Simulation summary

Task: estimate the HSE06 on r²SCAN geometries result for an O atom (bonded to 3 Ga at 1.81 to 2.05 Å) in amorphous Ga2O3 (quenched structure 7, no defects) (remark: such values missed their lab check; a learned potential made the glass).
Answer: oxygen-17 quadrupolar coupling C_Q 4.90 MHz

Q: What does ωB97M-V//ωB97X-D3(BJ) give for the gas-phase dissociation NbCl4(NEtMe) → NbCl3(NEtMe) + Cl (remark: not checked against measurements)?
A: The bond dissociation energy D_0 is 2.93 eV.

Task: estimate the ωB97M-V//ωB97X-D3(BJ) result for the bimolecular gas-phase exchange HfH3Cl + BH3 → HfH4 + BH2Cl (remark: not checked against measurements).
Answer: molar reaction enthalpy Δ_rH at T = 298 K 123.6 kJ/mol, Gibbs free energy change for the reaction at 100 °C and 1 bar 124.0 kJ/mol, Gibbs free energy change for the reaction at 200 °C and 1 bar 124.3 kJ/mol, Gibbs free energy change for the reaction at 300 °C and 1 bar 124.5 kJ/mol and Gibbs free energy change for the reaction at 400 °C and 1 bar 124.8 kJ/mol

Task: estimate the r²SCAN+rVV10 result for vacancy-compensated Mg-doped Hf0.75Zr0.25O2 in the antipolar Pbca structure, 6.25% Mg on cation sites, 3.12% V_O on O sites (0 GPa, Hf23Zr7Mg2O62 quasirandom supercell, single configuration) (remark: not checked against measurements).
Answer: ΔE vs. Pca2_1 -17.3 meV per formula unit

Q: What does r²SCAN+rVV10 give for an orthorhombic (Pca2_1) HfO2(001) ferroelectric capacitor with Ti-terminated TiC(111) electrodes at zero bias (8 cation planes thick, rock-salt TiC strained to fit the film, abrupt single-domain model, polarization counted from cubic fluorite, at the interface that the polarization points toward) (remark: not checked against measurements; the film became distorted at an interface; the film reconstructed here)?
A: The interplanar distance from the film's interfacial cation layer to the nearest electrode plane is 2.69 angstrom, the rumpling of the electrode's first atomic plane is 0.14 angstrom, the area-normalized Bader charge of the adjacent half-electrode is 6.04 e/nm², the average atoms-in-molecules (AIM) charge q(O) of the film's outermost oxygen is -1.38 e and the Δz_max of the film's O beyond its outermost cations is 1.53 angstrom.

Task: estimate the PBEsol result for Ru in Fm-3m (under (110)[1-10] shear, all other stress components relaxed) (remark: the same calculation in r2SCAN missed its lab check; in r2SCAN an instability sets in before the peak).
Answer: theoretical strength in shear τ_th (first local maximum of the Cauchy stress) 29.9 GPa

Q: What does ωB97M-V/SMD//B3LYP-D4 with no outer waters give for Co(SO4)2(H2O)4⁻ (aq) (octahedral, singlet, ligand bound by 2 sulfuryl O; ligand, in any protonation state: sulfate)?
A: The energy of the highest occupied molecular orbital is -10.273 eV, the LUMO eigenvalue (state may have diffuse character) is -0.634 eV, the solvation energy from a continuum solvent model is -347.4 kJ/mol and the magnitude of the dipole moment with the center of mass as origin is 0.02 D.

Task: estimate the r²SCAN with a full core hole result for an O atom (neighbours Zn at 1.93 Å (which has 4 O), Zn at 2.09 Å (4 O), In at 2.18 Å (4 O), In at 2.23 Å (6 O); 3.15 Å from the defect) at an O vacancy (charge 0; the missing O was bonded to 2 In and 1 Ga; nearest metals In at 1.7 Å, In at 1.8 Å, Ga at 2.4 Å, Ga at 3.5 Å and In at 3.7 Å) in melt-quenched amorphous InGaZnO4 (quench rate 270 K/ps) (remark: such values missed their lab check; a learned potential made the glass; includes a lasting rearrangement of the glass).
Answer: O K-edge absorption onset shift relative to the same atom without the defect -0.05 eV and ΔE_centroid (O K-edge XAS, relative to the same atom without the defect) 0.28 eV